Simulation summary

Q: What does DFT-r2SCAN give for Ti2Ta3Nb (space group P21/m)?
A: The total DOS at the Fermi energy calculated with SOC is 1.39 per eV per atom and the cohesive energy with SOC is 6.31 eV per atom.

Q: What does DFT-HSE06 give for KCmW<sub>2</sub>O<sub>8</sub> (space group C2/c, #15)?
A: The theoretical E<sub>gap</sub> is 4.89 eV.

Q: What does DFT-r2SCAN give for Ti<sub>2</sub>Ta<sub>2</sub>Pt (space group I4/mmm, #139)?
A: The C<sub>abs</sub>/V of a small sphere in water (400–700 nm) is 16 μm²/μm³ and the C<sub>abs</sub>/V of a small sphere in water (700–1350 nm) is 3.6 μm²/μm³.

Q: What does r2SCAN+rVV10 give for C<sub>14</sub>H<sub>12</sub>Br<sub>2</sub>HgN<sub>2</sub>O<sub>4</sub> (space group C2/c, #15)?
A: The electric field gradient (EFG) V<sub>zz</sub> at nitrogen nuclei is -6.77 ×10²¹ V/m², the nitrogen electric field gradient (EFG) asymmetry parameter is 0.21, the N quadrupolar coupling constant C<sub>Q</sub> (absolute value) is 3.35 MHz, the highest zero-field quadrupole resonance frequency of the N nuclei is 2.69 MHz, the electric field gradient (EFG) V<sub>zz</sub> at bromine nuclei is 41.0 ×10²¹ V/m² and the bromine electric field gradient (EFG) asymmetry parameter is 0.05.

Task: estimate the DFT-HSE06 result for KRhBr<sub>4</sub> (space group C2/c, #15).
Answer: theoretical smallest direct gap 2.93 eV and theoretical band gap in the presence of spin-orbit coupling 2.79 eV

Q: What does DFT-r2SCAN give for La<sub>2</sub>Pd<sub>2</sub>Ge (space group Immm, #71)?
A: The theoretical E<sub>gap</sub> is 0.00 eV.

Q: What does DFT-r2SCAN give for BaSn(OH)<sub>6</sub> (space group P2<sub>1</sub>/c, #14)?
A: The occupation n_2p per O atom is 5.1, the mean energy of the filled oxygen 2p states measured from the valence band edge is -2.03 eV, the occupation n_1s per H atom is 0.3 and the mean energy of the filled hydrogen 1s states measured from the valence band edge is -4.86 eV.

Task: estimate the DFT-HSE06 result for Li<sub>3</sub>PaHf<sub>2</sub>Se<sub>6</sub> (space group C2/m, #12).
Answer: theoretical E<sub>gap</sub> 0.00 eV

Q: What does DFT-r2SCAN give for CaLaAuSi3 (space group Fmmm, orthorhombic)?
A: The closest Si–Si contact distance is 2.35 Å, the d<sub>NN</sub>(Au–Si) is 2.40 Å, the d<sub>NN</sub>(La–Si) is 3.19 Å and the d<sub>NN</sub>(Ca–Au) is 3.24 Å.

Task: estimate the DFT-HSE06 result for KDyP<sub>4</sub>O<sub>12</sub> (space group C2/c, #15) (remark: 4f levels left out).
Answer: theoretical E<sub>gap</sub> 7.47 eV

Task: estimate the r2SCAN+rVV10 result for EuZn<sub>2</sub>Sb<sub>2</sub> (space group P-3m1, #164).
Answer: volume 25.9 Å³/atom

Task: estimate the DFT-r2SCAN result for Ta2O5 (space group C2/m).
Answer: theoretical a<sub>V</sub> (lowest direct gap) 4.52 eV and B 214 GPa